Calculated properties

Task: estimate the r2SCAN meta-GGA result for the Ba-Zn-In compound BaZn2In2 (I4/mmm, #139).
Answer: V/N 25.2 A^3/atom

Q: What does r2SCAN meta-GGA give for Na2 S5 Si1 Ti1 (Cmc21, #36)?
A: The V/N is 20.9 A^3/atom.

Task: estimate the r2SCAN meta-GGA result for the Ba-Sr-Zn compound BaSr4Zn (P4/mmm, #123).
Answer: V/N 48.1 A^3/atom

Q: What does r2SCAN+rVV10 give for ytterbium cadmium antimonide (YbCd2Sb2) (P-3m1, #164)?
A: The V/N is 27.8 A^3/atom.

Q: What does r2SCAN meta-GGA give for the Ca-Pt compound Ca13Pt2 (P-1, #2)?
A: The V/N is 38.8 A^3/atom.

Q: What does r2SCAN+rVV10 give for AgSb4Te7 (P-3m1)?
A: The V/N is 31.2 A^3/atom.

Task: estimate the r2SCAN meta-GGA result for the Sc-Mg-Cu compound ScMg2Cu3 (P4/mmm, #123).
Answer: V/N 15.9 A^3/atom

Task: estimate the r2SCAN+rVV10 result for cerium plutonium bromide (Ce2PuBr8) (C2/m, #12).
Answer: V/N 32.3 A^3/atom